Calculated properties

We ran LAK ΔSCF on r2SCAN geometries on a Zr atom (bonded to 6 O at 2.04 to 2.45 Å and 1 Pt at 2.81 Å; 2.8 Å into the amorphous ZrO2 from the electrode's outer plane) in a stack of Pt(111)/a-ZrO$_{2}$/Pt(111) (remark: atoms' shifts narrowly missed their lab check; one small model of the interface; the oxide's binding energies are probably too high) and found that its Zr 3d chemical shift with respect to ZrF$_{4}$ vapour (solid's binding energy from the Fermi level, vapour's from the vacuum level) is -9.64 eV. When a Zr atom (bonded to 5 O at 2.10 to 2.29 Å; 2.5 Å into the orthorhombic Hf0.5Zr0.5O2 from the electrode's outer plane that the polarization points towards) in a stack of orthorhombic Hf0.5Zr0.5O2 between TiN(111) electrodes is calculated with PBEsol ΔSCF on r2SCAN geometries (remark: atoms' shifts narrowly missed their lab check; one small model of the interface; the stack's own moments are left out; a final state screened by an electron from the metal, up to 1 eV under the poorly screened one; the oxide's binding energies are probably too high), the Zr 3d chemical shift with respect to ZrF$_{4}$ vapour (solid's binding energy from the Fermi level, vapour's from the vacuum level) is -10.61 eV. We ran LAK ΔSCF on r2SCAN geometries on a Zr atom (bonded to 8 O at 2.07 to 2.50 Å; 4.0 Å from the defect's centre; 3.1 Å into the monoclinic ZrO2(010) from the electrode's outer plane) at C on O's site (0.8 Å outside the electrode's outer plane) in a stack of monoclinic ZrO2(010) between TiN(001) electrodes with 5.5 more O per nm² (remark: atoms' shifts narrowly missed their lab check; one small model of the interface; includes a wider rearrangement of the stack; atoms move off their sites; a final state screened by an electron from the metal, up to 1 eV under the poorly screened one; the oxide's binding energies are probably too high) and found that its Zr 3d chemical shift with respect to ZrF$_{4}$ vapour (solid's binding energy from the Fermi level, vapour's from the vacuum level) is -8.71 eV.